DFT results

one He atom on free-standing monolayer 1T-HfS2 with one S vacancy in the upper face (in its physisorption well on the upper side) was studied in r2SCAN+rVV10, where its height above the sheet's mid-plane equals 2.93 Å, its in-plane distance from the defect centre equals 0.01 Å, its partial charge on He (Bader) equals -0.01 e, its shortest distance between the guest He and the S atoms of the sheet equals 3.85 Å, its shortest distance between the guest He and the Hf atoms of the sheet equals 3.93 Å and its maximum displacement d$_{max}$ of any atom in the sheet equals 0.00 Å. A surface Ru atom (bonded to H, 6 Al and 4 Ru, and to C of the adsorbate; 0.2 Å above the adsorbate-free surface's top heavy atom; one of 2 alike) beside intact adsorbed (benzene)(1,3-cyclohexadiene)ruthenium on bare RuAl(110) (coverage 1.00 per nm²) was studied in r2SCAN on r2SCAN+rVV10 geometries (remark: partly dissociated, with a bond stretched by over 18%; at best metastable, as a reacted form is lower), where its ground-state QTAIM charge of Ru equals -1.47 e, its q$_{Bader}$(Ru) with the core hole (hole charge included) equals -1.34 e and its range of initial-state Ru 3d5/2 core-level shifts among like atoms (max − min) equals 0.10 eV. the gas-phase reaction Hf(NMe2)3(NEt2) → Hf(NMe2)2(NEt2) + NMe2 was studied in r2SCAN-D4//PBE0-D3(BJ) (remark: not checked against measurements), where its DH_298 (bond dissociation enthalpy) equals 366.2 kJ mol⁻¹. Within RPBE//rev-vdW-DF2, the Mo(CH$_{2}$CHCHCH$_{2}$)* + O* → Mo(CH$_{2}$CHCCH$_{2}$)* + OH* step on the (110) surface of Mo is found to have a transition-state energy relative to the separately adsorbed reactants of 1.77 eV. Within harmonic transition-state theory on RPBE//rev-vdW-DF2, Al(CH$_{3}$)$_{2}$ClF* + TiF$_{3}$* -> Ti(CH$_{3}$)F$_{3}$* + Al(CH$_{3}$)ClF* on γ-TiAl(110) with Al termination (remark: the saddle is only one stage's, and another may be higher; the barrier may be too low, as DFT didn't follow the whole path; DFT didn't follow the whole path) is found to have a lg(k$_{rev}$/s⁻¹) at 300 °C, site-normalised, unit coverages of 1.9. Within transition-state theory on HSE06-D3(BJ)//r2SCAN+rVV10, the reaction N-H* + Hf(NMe2)4 → N-Hf(NMe2)3* + HNMe2 (Hf(NMe2)4 = tetrakis(dimethylamido)hafnium) at a full inhibitor layer of methanesulfonic acid (bound by MeSO3H + NH2* → CH3SO3* + NH3; 3.4 per nm²), less one molecule per cell, on NH$_{2}$/NH-terminated amorphous Si$_{3}$N$_{4}$ (4.3 NH$_{2}$/nm², 4.3 NH/nm²) (1.16 nm² cell, gas at 10 Pa) (remark: not checked against measurements; its edge-sharing tetrahedra may be unusually reactive; one patch of a glass that a learned potential made; the slab has a lower form; with estimated vibrations) is found to have an Arrhenius activation energy of the surface reaction starting from the adsorbed state at 250 °C of 1.34 eV, a log10 of the forward rate constant from the adsorbed state (s⁻¹) at 250 °C of 0.2, a log10 k$_{r}$ (reverse reaction, k$_{r}$ in s⁻¹) at 250 °C of 8.9 and a log10 of the reactive sticking coefficient at 250 °C of -15.3. Within r2SCAN on r2SCAN+rVV10 geometries, a C atom (bonded to H and 2 C, and to Ti of the surface) of intact adsorbed CoCp(CO)2 on bare, unpassivated (100) TiN (coverage 0.86 per nm²) (remark: partly dissociated, with a bond stretched by over 18%) is found to have a ground-state QTAIM charge of C of -0.28 e, a q$_{Bader}$(C) with the core hole (hole charge included) of -1.26 e and an adsorbate's uptake of Bader electrons in response to core ionisation (overstates the charge transfer) of 0.64. Within r2SCAN with semicore states, an O atom (bonded to 1 In and 3 Zn at 1.95 to 2.42 Å) in a-InZnO (In:Zn = 1:1) (defect-free, quenched sample 4) (remark: such values missed their lab check; a learned potential made the glass; the sign means little, as η is near 1) is found to have a ¹⁷O quadrupolar coupling constant C_Q of 3.93 MHz. Within r2SCAN, Al on N's site in a stack of amorphous SiO2 between TiN(001) electrodes with 1.7 more O per nm² (2.0 Å from the electrode's outer plane at interface 1, at a site bonded to 5 Ti, 8.6×10¹³ per cm²) (remark: one site in one model; the defect moves or rebonds away from this site; not checked against measurements) is found to have a formation energy at the electrode's Fermi level (against fcc Al and N2 molecules) of 2.66 eV. Within ωB97M-V//ωB97X-D3(BJ), the reaction RuOCl(g) → RuO(g) + Cl(g) (remark: not checked against measurements; a ground state's spin is unsure) is found to have a dissociation energy at 0 K of 3.66 eV. Within transition-state theory on ωB97M-V//r2SCAN+rVV10, butanethiol adsorbed on amorphous TiO2 with 4.1 OH per nm² (1.46 nm² cell, gas at 10 Pa) (remark: not checked against measurements; one patch of a glass that a learned potential made) is found to have a log10(θ) at adsorption-desorption equilibrium for the intact molecule, 250 °C, reactions ignored of -3.6. the gas-phase reaction Ir(acac)3 + HF → IrF(acac)2 + Hacac (acac: acetylacetonato) was studied in r2SCAN-D4//PBE0-D3(BJ) (remark: not checked against measurements; the saddle lies below the separated products; the barrier from the reactants' complex may be much higher), where its one-step activation enthalpy at 298 K relative to the separated reactants equals 103.6 kJ mol⁻¹. Within r2SCAN, the Sc$_{\mathrm{Ga}}$ defect in monoclinic IGZO (InGaZnO$_{4}$) (P2/m) (Ga and Zn ordered in rows, charge 0, atom: O with 1 Ga at 1.87 Å, 2 Zn at 1.97 to 2.33 Å and 1 Sc at 2.01 Å, 2.0 Å from the defect) is found to have an O Bader charge q (ground state) of -1.32 e and a shift in the QTAIM atomic charge of O from its value in the defect-free crystal of -0.02 e. HfF$_{4}$ on clean Ru(0001) (coverage 0.99 per nm², intact) was studied in rev-vdW-DF2 (remark: the same calculation in r2SCAN+rVV10 missed its lab check), where its E$_{slab}$+ads − E$_{slab}$ − E$_{ads}$,free equals -0.94 eV. Sr-doped orthorhombic Pbcn HfO$_{2}$ with 3.12% of cation sites doped and charge-compensating O vacancies on 1.56% of O sites (clamped to the polar phase's (001) plane at -2% biaxial strain, in its own lowest orientation, one quasi-random Hf31SrO63 cell) was studied in r2SCAN (remark: not checked against measurements), where its smallest pseudocubic lattice constant equals 4.935 Å, its b$_{pc}$ (a$_{pc}$ ≤ b$_{pc}$ ≤ c$_{pc}$) equals 5.154 Å and its long-axis lattice parameter of the pseudocubic cell equals 5.743 Å. the reaction Ni(EtCp)* → Ni(cyclo[C(CHCH3)CHCHCHCH])* + H* on Ni-terminated δ-Ni2Si(100) (axes b < a < c) was studied in rev-vdW-DF2 (remark: the barrier may be too low, as DFT didn't follow the whole path), where its breaking C-H bond distance at the TS equals 1.55 Å, its magnitude of the imaginary frequency at the transition state in the rigid-slab approximation equals 861 1/cm, its net atomic Bader charges summed over the adsorbate in the transition state equals -0.25 e and its ZPE difference between transition state and initial state equals -0.11 eV.